First-principles data

At the r²SCAN level, an O atom (bonded to 1 In, 1 Ga and 1 Zn; 3.76 Å from the defect) at an O vacancy (charge +2; the missing O was bonded to 2 In, 1 Ga and 1 Zn; nearest metals In at 2.1 Å, Ga at 2.4 Å, In at 2.7 Å, Zn at 2.7 Å and In at 3.5 Å) in amorphous InGaZnO_x (In/Ga/Zn molar ratio 2/1/1) (remark: not checked against measurements; a learned potential made the glass; without the cell's charged background, about 0.2 eV higher per unit of positive charge; with the core hole its sign may differ) shows an initial-state O 1s binding-energy shift (relative to its element's mean in the defect-free film) of -0.05 eV and an initial-state O 1s binding-energy shift (relative to the same atom without the defect) of -0.10 eV.